First-principles data

amorphous Al58Hf23La19 oxide was studied in r²SCAN with HSE06's shift (remark: a learned potential made the glass), where its calculated Eg (Tauc) equals 5.97 eV and its index of refraction (n) for 633 nm light equals 1.846. Within r²SCAN with HSE06's shift, melt-quenched amorphous Si-Ca-O-N (cation ratio Si:Ca = 86:14, N/(N+O) = 0.25) (remark: a learned potential made the glass) is found to have a calculated Eg (Tauc) of 5.50 eV and an index of refraction (n) for 633 nm light of 1.635. amorphous Ti83Bi17 oxide was studied in r²SCAN with HSE06's shift (remark: a learned potential made the glass), where its calculated Eg (Tauc) equals 3.65 eV and its index of refraction (n) for 633 nm light equals 2.464. melt-quenched amorphous Si-Zr-O-N (cation ratio Si:Zr = 79:21, N/(N+O) = 0.4) was studied in r²SCAN with HSE06's shift (remark: a learned potential made the glass), where its calculated Eg (Tauc) equals 3.99 eV and its index of refraction (n) for 633 nm light equals 1.875. Within r²SCAN with HSE06's shift, melt-quenched amorphous Si-Al-B-O-N (cation ratio Si:Al:B = 56:23:21, N/(N+O) = 0.36) (remark: a learned potential made the glass) is found to have a calculated Eg (Tauc) of 5.36 eV and an index of refraction (n) for 633 nm light of 1.713. melt-quenched amorphous Si–Te–Se (12 at.% Si, 49 at.% Te and 39 at.% Se) was studied in r²SCAN with HSE06's shift (remark: a learned potential made the glass; this method failed a lab check: Tauc gap, between like materials), where its calculated Eg (Tauc) equals 0.717 eV. Within r²SCAN with HSE06's shift, melt-quenched amorphous P–Se–S (15 at.% P, 13 at.% Se and 72 at.% S) (remark: a learned potential made the glass; this method failed a lab check: Tauc gap, between like materials) is found to have a calculated Eg (Tauc) of 2.20 eV. Within r²SCAN with HSE06's shift, melt-quenched amorphous silicon phosphorus oxide (P/(Si+P) = 0.24) (remark: a learned potential made the glass) is found to have a calculated Eg (Tauc) of 8.03 eV and an index of refraction (n) for 633 nm light of 1.485. Within r²SCAN with HSE06's shift, melt-quenched amorphous SiBPOx (Si:B:P = 50:41:9) (remark: a learned potential made the glass) is found to have a calculated Eg (Tauc) of 7.82 eV and an index of refraction (n) for 633 nm light of 1.465. Within r²SCAN with HSE06's shift, melt-quenched amorphous Si-Zr-B-O-N (cation ratio Si:Zr:B = 69:24:7, N/(N+O) = 0.3) (remark: a learned potential made the glass) is found to have a calculated Eg (Tauc) of 3.99 eV and an index of refraction (n) for 633 nm light of 1.815. melt-quenched amorphous Ag–As–Sb–Se (15 at.% Ag, 15 at.% As, 20 at.% Sb and 50 at.% Se) was studied in r²SCAN with HSE06's shift (remark: a learned potential made the glass; this method failed a lab check: Tauc gap, between like materials), where its calculated Eg (Tauc) equals 1.11 eV. Within r²SCAN with HSE06's shift, melt-quenched amorphous BAlZnOx (B:Al:Zn = 62:30:8) (remark: a learned potential made the glass) is found to have a calculated Eg (Tauc) of 6.25 eV and an index of refraction (n) for 633 nm light of 1.548. melt-quenched amorphous Si-Zr-Ba-O-N (cation ratio Si:Zr:Ba = 71:17:12, N/(N+O) = 0.5) was studied in r²SCAN with HSE06's shift (remark: a learned potential made the glass), where its calculated Eg (Tauc) equals 3.83 eV and its index of refraction (n) for 633 nm light equals 1.933. melt-quenched amorphous Si-B-O-N (cation ratio Si:B = 79:21, N/(N+O) = 0.71) was studied in r²SCAN with HSE06's shift (remark: a learned potential made the glass), where its calculated Eg (Tauc) equals 4.59 eV and its index of refraction (n) for 633 nm light equals 1.867. Within r²SCAN with HSE06's shift, amorphous Ti54Ta40Ba6 oxide (remark: a learned potential made the glass) is found to have a calculated Eg (Tauc) of 4.16 eV and an index of refraction (n) for 633 nm light of 2.240. melt-quenched amorphous Si–As–Te–Se (8 at.% Si, 27 at.% As, 30 at.% Te and 35 at.% Se) was studied in r²SCAN with HSE06's shift (remark: a learned potential made the glass; this method failed a lab check: Tauc gap, between like materials), where its calculated Eg (Tauc) equals 1.05 eV.